Simulation summary

pristine anatase TiO₂(101), etch step NF3(g) → F (on 1 Ti) + F (on 2 Ti) + NF (on 1 O), which frees NOF (NF3 breaking its N-F bond), 1.16 nm² cell | r2SCAN+rVV10 | r(F-N) at the TS, bond broken 1.90 angstrom | lower bound on the imaginary frequency of the transition state 250 cm⁻¹
bare Ge(111), with adatoms and rest atoms (2×2), etch step NF3(g) → F (on 1 Ge) + NF2 (near the surface, with no covalent bond to it) (NF3 breaking its N-F bond), 1.66 nm² cell | r2SCAN+rVV10 | r(F-N) at the TS, bond broken 1.68 angstrom | lower bound on the imaginary frequency of the transition state 287 cm⁻¹